| Formula | Symmetry | Case | Functional | Result |
|---|---|---|---|---|
| Mn2Ga2Sn | - | (0001) film, about 15 Å thick (on the ordered crystal's own axes) | WC | density of states within about 0.2 eV of the Fermi level 0.701 states/eV per atom; spin polarisation near the Fermi level -29.37 %; largest spin moment on one atom 2.776 μB |
| Sc2VRh5B2 | P4/mbm | neutral Sc-on-Rh antisite (14-fold site), 40-atom cell, from the pure elements | PBEsol | defect formation energy 1.6 eV |